| Formula | Space group | Theory | Cell volume per atom [Å³ per atom] |
|---|---|---|---|
| BiSb3Se6 | No. 6 | PET-OMAD-S+D3(BJ) (machine-learned potential) | 25.3 |